crystal  space group  theory  near-Fermi-level density of states (DOS, window half-width ≈ 0.2 eV) [states/eV per atom]
hexagonal ordered Ni$_2$Ge$_{0.5}$Si$_{0.5}$  P$\bar{6}$m2  DFT (PBE)  0.603